Simulation summary

TiVMnFe [P4mm] by PBE (remark: doubtful) => density of states within about 0.2 eV of the Fermi energy 0.279 states/eV per atom
ZrCl3 [P63/mcm], -3.6% biaxial strain in the (10-10) plane, other dimensions held by LDA (remark: doubtful: the average over energy may be far from the value at the Fermi level itself, and can even change the other way) => density of states within about 0.2 eV of the Fermi energy 0.329 states/eV per atom
TiPdNi2Si4 [Pm] by PBEsol => density of states within about 0.2 eV of the Fermi energy 0.480 states/eV per atom
ZrMoC2 [R-3m] by PBE => density of states within about 0.2 eV of the Fermi energy 0.325 states/eV per atom, Fermi-surface average of v<sub>F</sub> 4.921 10⁵ m/s
RuNi<sub>3</sub>Sn<sub>4</sub> [R3, no. 146] by PBE => density of states within about 0.2 eV of the Fermi energy 0.494 states/eV per atom
MoIr [P-6m2] by PBEsol => density of states within about 0.2 eV of the Fermi energy 0.763 states/eV per atom, Fermi-surface average of v<sub>F</sub> 5.861 10⁵ m/s, energy relative to the P-3m1 phase -317.4 meV atom⁻¹
CaAgNiP<sub>2</sub> [I-4m2, no. 119] by BLYP => density of states within about 0.2 eV of the Fermi energy 0.321 states/eV per atom
Hf<sub>2</sub>ZrTaSi<sub>4</sub> [Pmmm, no. 47], under 12 GPa pressure by r2SCAN => density of states within about 0.2 eV of the Fermi energy 0.448 states/eV per atom
NiPd [R-3m, no. 166] by LDA => density of states within about 0.2 eV of the Fermi energy 1.633 states/eV per atom, Fermi-surface average of v<sub>F</sub> 2.932 10⁵ m/s, electron spin polarization in an energy window around E<sub>F</sub> -70.89 %, largest atomic spin magnetic moment 0.757 Bohr magnetons
SrLaFeTiO<sub>6</sub> [F-43m, no. 216], +1.5% [111] uniaxial strain, lateral dimensions fixed by LAK => density of states within about 0.2 eV of the Fermi energy 0.472 states/eV per atom, electron spin polarization in an energy window around E<sub>F</sub> -25.84 %, largest atomic spin magnetic moment 2.356 Bohr magnetons
Ag<sub>5</sub>CuSn<sub>2</sub> [Pm, no. 6], +0.5% uniaxial deformation along [100] by PBEsol => density of states within about 0.2 eV of the Fermi energy 0.267 states/eV per atom, elastic strain energy 0.119 meV atom⁻¹, uniaxial normal stress (compression negative) 0.412 GPa
TiMo<sub>2</sub> [Fmmm, no. 69], +2% uniaxial deformation along [010] by PBEsol => density of states within about 0.2 eV of the Fermi energy 1.051 states/eV per atom, Fermi-surface average of v<sub>F</sub> 4.553 10⁵ m/s